Calculated properties

HfPtScZn in P4mm, #99
functional: r2SCAN meta-GGA
calculated band-gap energy: 0.00 eV

ScHBr2 in P63/mmc
functional: r2SCAN+D3(BJ)
cell volume per atom: 19.3 A^3/atom